Calculated properties

| Formula | System | Functional | Remark | Result |
|---|---|---|---|---|
| one Cd atom on free-standing monolayer 1T-PtSe2 with two Se vacancies, one in each face and as close as they can be | - | HSE06+rVV10 on r2SCAN+rVV10 geometries | not checked against measurements; leaving the opening costs more | energy barrier for passing through the monolayer from the landing site 0.99 eV |
| aqueous cleavage of the Si-O bond of SiH2(SiH3)-OH (a cluster model of silicon) by acid hydrolysis with H3O⁺ | 3 additional explicit H₂O, etchant at 1 mol L⁻¹, associative reaction path | ωB97M-V/C-PCM//B3LYP-D4 | this method missed its lab check; in ωB97M-V/SMD it lies below a neighboring minimum, so is no barrier from that side; probably too high, as the hydronium must stay beside the bond | Gibbs free energy difference ΔG at 25 °C of transition state 1 (Si-O formation accompanied by H transfer) with respect to the sum of the isolated reactants 38.3 kJ mol⁻¹; free energy of the second transition state (Si–O bond breaking and hydrogen transfer) with respect to the isolated reactants at 25 °C 45.4 kJ mol⁻¹ |